Calculated properties

crystal; symmetry; case; method; remark; result
B8 aluminium arsenide; -; -1% [0001] uniaxial strain; DFT-r2SCAN; -; "density of states within about 0.2 eV of the Fermi level 0.135 states/eV per atom; energy relative to the unstrained cell 0.766 meV/atom; uniaxial stress, positive in tension -1.581 GPa"
cubic Si4C3Ge; No. 215; under biaxial strain of -0.5% in the (001) plane; DFT-PBEsol; -; "density of states within about 0.2 eV of the Fermi level 0.138 states/eV per atom; energy relative to the unstrained cell 0.618 meV/atom; mean in-plane stress, positive in tension -1.485 GPa"
BaLaAu2As2; P-3m1; on the lattice of BaLaNi2As2; mBEEF; -; density of states within about 0.2 eV of the Fermi level 0.305 states/eV per atom
NbNiB; P-62m; -; DFT-HSE06; doubtful: the average over energy may be far from the value at the Fermi level itself, and can even change the other way; density of states within about 0.2 eV of the Fermi level 0.194 states/eV per atom